First-principles data

DFT-PBEsol gives the band of the Si-N stretch of NH2 bonded to Si (mixed with the motion of the slab's own bonds; the higher in wavenumber of 2 such; 2 modes per cell) at the reacting site after the step N-HfCl(NH2)2* + NH3 → N-Hf(NH2)3* + HCl (earlier: HfCl4 binds at N-H and loses Cl as HCl, then NH3 replaces the grafted group's Cl with NH2, releasing HCl (twice)) on (0001)-oriented β-Si₃N₄ with 6.0 NH₂ and 6.0 NH surface species per nm² (1.5 nm² supercell) (remark: such values missed their lab check in r2SCAN+rVV10; the product may have lower forms; less sure, as it couples to atoms that were held) a harmonic wavenumber (intensity-weighted mean) of 835 cm-1.
rev-vdW-DF2 predicts that the reaction SiH2Cl2* → SiH2Cl* + Cl* on Ni-terminated δ-Ni2Si(100) (axes b < a < c) precovered with 22.9 Ni per nm² (1.05 nm² cell) (remark: this method missed its lab check on clean surfaces' barriers; an adsorbed state may be short-lived; it may split as it lands; the path may rise further; only an estimate, as no saddle converged; further bonds break past the saddle) has an activation barrier from the adsorbed reactant of 0.03 eV.
DFT-PBEsol gives the band of the bend of OH bonded to two Hf (the highest in wavenumber of 5 such; one mode per cell) at the reacting site after the step O-H* + O-HfCl3* → (O)2HfCl2* + HCl (earlier: HfCl4 binds at O-H and loses Cl as HCl) on amorphous HfO₂ slab bearing 6.7 OH per square nanometer of surface (1.2 nm² supercell) (remark: such values missed their lab check in r2SCAN+rVV10; one small patch, and a learned potential made the glass; the product may have lower forms) a harmonic wavenumber of 934 cm-1.
rev-vdW-DF2 predicts that the band of the umbrella of CH3 bonded to C (mixed with the antisymmetric deformation of CH3 bonded to C; the lower in wavenumber of 2 such; one mode per cell) at the reacting site before the step Et* → CH2=CH2* + H* (earlier: Et is adsorbed alone) on bare molybdenum (110) substrate (1.1 nm² supercell) (remark: such values missed their lab check in r2SCAN+rVV10) has a harmonic wavenumber of 1382 cm-1.
PBEsol on r2SCAN geometries predicts that Ge in solid solution in MoP [P-6m2, No. 187] (chemical-potential range limited by precipitation of the pure elements or by vacancies forming spontaneously, without other compounds as competing phases) (remark: the same calculation in r2SCAN missed its lab check; this route is in doubt) has an equilibrium activation energy of diffusion by Mo vacancies, from its most stable site (Mo-rich) of 10.17 eV and an equilibrium activation energy of diffusion by Mo vacancies, from its most stable site (P-rich) of 5.59 eV.
HISS + transition-state theory with r2SCAN prefactors predicts that interstitial H in amorphous In-Ga oxide (In:Ga = 1:5) (180-atom sample no. 2) (remark: a learned potential made the glass; the activation energy is too high, to judge by measurements) has a log10 of the diffusivity's Arrhenius prefactor in cm²/s (charge +1, 100 to 400 °C) of -2.2.
r2SCAN+rVV10 predicts that a shorted capacitor of wurtzite Al0.67Sc0.33N (0001) between Pt(111) electrodes (8 cation planes thick, ordered alloy with zigzag chains of the rarer cation, fcc Pt strained to fit the film, single domain, with In in place of all the outermost cations at its top interface, polarized away from the top interface) (remark: not checked against measurements; an interface reacted) has an out-of-plane electric field in the film (negative if it opposes the polarization) of -2.7 MV/cm.
LAK on r2SCAN geometries gives an In atom (bonded to 5 O; 2.73 Å from the defect) at interstitial H (charge +1; as a hydroxyl; nearest metals Zn at 2.3 Å, In at 2.7 Å, Zn at 2.8 Å, In at 2.9 Å and Zn at 3.0 Å) in amorphous indium zinc oxide with an atomic In:Zn ratio of 1:2 (remark: such values missed their lab check, which had only other elements; a learned potential made the glass; includes a lasting rearrangement of the glass) a quadrupole coupling C_Q of ¹¹⁵In of 151 MHz.
binary-encounter-Bethe (BEB) theory on G0W0 levels//ωB97X-D3(BJ) gives gaseous SrI (name: strontium monoiodide) (remark: not checked against measurements) an electron-impact ionization rate coefficient (Maxwellian electrons, kT = 2 eV) of 3.7e-15 m³/s, an electron-impact ionization rate coefficient (Maxwellian electrons, kT = 3 eV) of 1.5e-14 m³/s, an electron-impact ionization rate coefficient (Maxwellian electrons, kT = 5 eV) of 5.1e-14 m³/s and an electron-impact ionization rate coefficient (Maxwellian electrons, kT = 10 eV) of 1.5e-13 m³/s.
r2SCAN ΔSCF on r2SCAN+rVV10 geometries gives a Cl atom (bonded to Hf; 4.6 Å above the adsorbate-free surface's top heavy atom) of intact adsorbed HfCl4 on α-quartz SiO2(10-10) with 7.6 vicinal silanols per nm² (coverage 0.76 per nm²) (remark: not checked against measurements) a core-level Cl 2p3/2 binding-energy shift (relative to Cl bonded to Hf in gaseous HfCl4) of -1.60 eV, an initial-state part of the Cl 2p3/2 shift (relative to Cl bonded to Hf in gaseous HfCl4) of -0.90 eV and a final-state (screening) part of the Cl 2p3/2 shift (relative to Cl bonded to Hf in gaseous HfCl4) of -0.70 eV.
PBEsol on HSE06 geometries gives a Ge dangling bond (backed by three Ge) (charge 0; spin moment 1 μB; 1.0 Å into the Ge from the interface; nearest its centre are Ge at 0.0 Å, Ge at 2.4 Å and Ge at 2.4 Å) in a stack of GeO₂/Ge(111) (remark: atoms' shifts narrowly missed their lab check; one small model of the interface) an initial-state O 1s binding-energy shift caused by the defect (mean over 2 atoms 4.0 Å from the defect's centre) of 0.00 eV and an initial-state Ge 2p binding-energy shift caused by the defect (mean over 3 atoms 4.1 Å from the defect's centre) of 0.01 eV.
RPBE ΔSCF on r2SCAN+rVV10 geometries predicts that a Ru atom (in C5H5Ru; bonded to 5 C, and to 4 Al of the surface) of the adsorbed product of the step RuCp2 → Ru(C5H5)* + C5H5* on bare Al(111) slab (adsorbed at a surface density of 0.91 × 10¹⁴ per cm²) (remark: not checked against measurements; the product may have lower forms; less sure for a transition metal in a compound) has a core-level Ru 3d5/2 binding-energy shift (relative to Ru bonded to 10 C in gaseous RuCp2, after adding the adsorbate-free surface's work function) of -2.30 eV.
rev-vdW-DF2 gives AlF₂* on Al-terminated D0₂₃ (tI16) ZrAl₃(110) a shortest bond from adsorbate Al to surface Zr of 2.75 Å, a shortest bond from adsorbate Al to surface Al of 2.81 Å, a shortest bond from adsorbate F to surface Al of 1.90 Å and a longest Al-F bond length within the adsorbate of 1.84 Å.
RPBE on rescaled r2SCAN geometries gives the H-O interstitial pair in Co [Fm-3m, No. 225] (supercell size: 108 sites) (remark: not checked against measurements) a binding energy (of the most stable configuration found, positive if they attract) of 0.013 eV.
r2SCAN on r2SCAN+rVV10 geometries gives a t-ZrO₂ (112) slab in vacuum (P42/nmc, 8 cation layers) (indexed with a = 3.6 Å, b = 3.6 Å, c = 5.2 Å, coverage of 3 HCl per 37 Å² on each surface) (remark: not checked against measurements; the bare film is only metastable; it may have no barrier to the lower form; only metastable) an energy change from the bare film (per HCl taken up, negative if favorable) of -1.576 eV.
r2SCAN-D4//ωB97X-D3(BJ) predicts that the gas-phase ion-pair formation e⁻ + BPhCl2 → BCl2⁺ + Ph⁻ + e⁻ (remark: not checked against measurements) has a thermochemical threshold energy at 0 K of 11.36 eV.
DFT (LDA) predicts that HfO₂:Al,Mo (12.5 and 6.25 cat%, respectively) in the monoclinic P21/c phase (relaxed lattice parameters and positions (zero stress), one Hf₂₆Al₄Mo₂O₆₄ SQS, no configurational averaging) (remark: not checked against measurements) has a mean optical permittivity of 5.12.
DFT-r2SCAN predicts that interstitial F diffusion along the Σ5 (310)[001] symmetric tilt boundary of CsCl-type RhAl (remark: not checked against measurements) has a migration barrier (along [001]) of 0.91 eV, a migration barrier (along [1-30]) of 2.98 eV, a migration barrier in the easiest direction minus the bulk's of 0.25 eV and a migration barrier in the easiest direction minus the bulk's, plus the segregation energy of -2.83 eV.
RPBE on rescaled r2SCAN geometries gives a free-standing 0.99 nm diameter [10-10] nanowire of Cu2Al3 [P-3m1] (38 atoms per repeat, as Al22Cu16, 300 K, current along the wire) (remark: not checked against measurements; run without spin, though it may be magnetic) a ballistic conductance of 5.74 G₀, a ballistic conductance per cross-sectional area of 0.551 ×10¹⁵ S/m², a ratio to the bulk's ballistic conductance per area of 0.890 and a ratio to the bulk's conductivity (at the same constant relaxation time) of 0.286.
HSE06 + a hydrogenic model with r2SCAN's band mass predicts that Naᵢ in ordered AlSb₀.₇₅As₀.₂₅ [P-43m, No. 215] (alloy with an ordered atomic arrangement) (remark: a lower state may be missing; spin-orbit coupling matters here, and is left out; this method missed its lab check) has a transition level above valence band (+1/0) of 1.40 eV and a transition level below conduction band (+1/0) of 0.02 eV.
rev-vdW-DF2//r2SCAN+rVV10 predicts that the reaction OH* + H* → O* + H2(g) (elimination from an adsorbed fragment; the group's H leaves with the other site's H) at two bonded surface atoms (In-OH and N-H) on otherwise clean InN(10-10) (1.61 nm² cell) (remark: not checked against measurements; the path's product lies well above the lowest; the surface rearranged as it relaxed) has a reaction energy (to the separated products) of 4.65 eV.
HISS predicts that O-site C with added H close to the a-HfO₂/a-InGaZnO₄ interface (1.0 angstroms inside the InGaZnO₄ (amorphous) from interface 2) (remark: one site in one model; a metastable level in HSE06; the passivant doesn't stay bonded at the defect; includes a wider rearrangement of the stack; an unsure charge correction; the same calculation in HSE06 missed its lab check) has a transition level above valence band of amorphous InGaZnO4 (+6/+5) of 1.22 eV.
DFT (LDA) gives ML HfOBr₂ (structure type: NbOI₂) (paraelectric reference structure, lattice constants of the ferroelectric phase) (remark: not checked against measurements; it has no polar well) an energy relative to the polar form of 0.0 meV per 8-atom cell.
r2SCAN-D4/SMD//B3LYP-D4 with no outer waters gives the aqueous conversion of [Mn(C2O4)2(H2O)2]²⁻ (distorted octahedral, sextet, ligand bound by 4 carboxyl O) to [Mn(C2O4)2(H2O)3]²⁻ (octahedral, sextet, ligand bound by 3 carboxyl O) (balanced by liquid water; ligand, in any protonation state: oxalate) (remark: not checked against measurements) a standard Gibbs energy change at 25 °C of 21.3 kJ/mol.
r2SCAN molecular dynamics predicts that a recoiling O atom in InGaZnO4 (layered, Ga/Zn-ordered structure, axes b < a < c, bonded to 2 Ga and 2 Zn, 182-atom cell at 0 K, kicked along [0.54 1 0.46], 52° from pointing at a bonded neighbour, on a line that passes 1.1 Å from the In atom 4.6 Å ahead) (remark: this method missed its lab check in oxides; may be off, as a trajectory didn't conserve energy well; may depend on the k-points and the cell's size; from the kinematics of one head-on collision with a free atom) has a minimum H ion energy to give the threshold recoil (for any lasting damage) of 61.4 eV, a minimum He ion energy to give the threshold recoil (for any lasting damage) of 21.4 eV, a minimum B ion energy to give the threshold recoil (for any lasting damage) of 14.2 eV, a minimum F ion energy to give the threshold recoil (for any lasting damage) of 13.8 eV, a minimum Ar ion energy to give the threshold recoil (for any lasting damage) of 16.8 eV and a minimum As ion energy to give the threshold recoil (for any lasting damage) of 23.6 eV.
rev-vdW-DF2 predicts that adsorbed TaCl on the Al-terminated (110) surface of Al₃Ta at a preadsorbed Al coverage of 17.2 atoms nm⁻² (1.4 nm² surface supercell) (remark: the surface itself rearranges) has a shortest bond from adsorbate Ta to surface Al of 2.69 Å and a Ta-Cl bond length within the adsorbate of 2.29 Å.
G0W0@ωB97X-D3(BJ)//ωB97X-D3(BJ) predicts that gaseous AsBr3 (name: arsenic tribromide) has a binding energy of occupied level 1 (counted from the highest, with levels of like energy grouped) of 10.1 eV, a binding energy of occupied level 2 (counted from the highest, with levels of like energy grouped) of 10.7 eV, a binding energy of occupied level 3 (counted from the highest, with levels of like energy grouped) of 11.6 eV, a binding energy of occupied level 4 (counted from the highest, with levels of like energy grouped) of 12.9 eV, a binding energy of occupied level 5 (counted from the highest, with levels of like energy grouped) of 13.7 eV and a binding energy of occupied level 6 (counted from the highest, with levels of like energy grouped) of 19.4 eV.
DFT-PBEsol gives an SnS-type monolayer of PbGeSSe (Ge and S above, Pb and Se below) (relaxed from a polar start) (remark: not checked against measurements) a lattice constant along the armchair axis of 4.424 Å, a lattice constant along the zigzag axis of 3.987 Å, a thickness between its outer atomic planes of 2.69 Å, a polar displacement of the metals along the armchair axis of 0.387 Å, an in-plane 2D polarization of 292 pC/m and an electrostatic potential step (vacuum above minus below) of -1.027 V.
rev-vdW-DF2 gives an ordered monolayer of the thiol C10H5F17S (R-SH → RS* + ½ H2, R = 1H,1H,2H,2H-perfluorodecyl) on unfunctionalized NiAl(110) (areal density 3.46 nm⁻², 2-molecule supercell) (remark: this kind of calculation missed its lab check; such changes were mostly too negative) a change in work function on coating of 0.05 eV.
r2SCAN on HSE06 geometries gives Zn on Y's site in cubic Y2O3 [Ia-3] (charge +2, spin 3/2, on the Y site with 6 O at a mean 2.28 Å, about C3 symmetry, nucleus: O with 4 Y at 2.24 to 2.35 Å, 2.73 Å from the atom with the most spin, mean of 3 alike) (remark: a lower, rearranged state exists; the ground state is unsure) a quadrupole coupling eQVzz/h of ¹⁷O of -2.16 MHz and a net spin on the atom (in its Voronoi cell) of 0.107 electrons.
DD-PBE0 on HSE06 geometries gives the F_O–Ga_Hf center in ordered Hf₀.₅Zr₀.₅O₂ [Pc, No. 7] (polar orthorhombic phase, Hf and Zr in alternate (001) planes, charge +1, spin 1/2, on the O site with 2 Hf and 1 Zr at a mean 2.11 Å, about C1 symmetry, nucleus: Hf with 7 O at 2.01 to 2.40 Å, 2.4 Å from the atom with the most spin) (remark: a lower, rearranged state exists) a net spin on the atom (in its Voronoi cell) of -0.009 electrons.
r2SCAN+rVV10 predicts that the band of the rock of CH3 bonded to N (the 3rd highest in wavenumber of 4 such; one mode per cell) at the reacting site after the step SiMe2(NMe2)2 → SiMe2(NMe2)* + NMe2* on pristine α-Al₂O₃(0001) (1.4 nm² supercell) (remark: not checked against measurements; other bonds also changed, which the equation doesn't show; the product may have lower forms) has an infrared intensity (per cell, field normal to the surface) of 1.7 km/mol.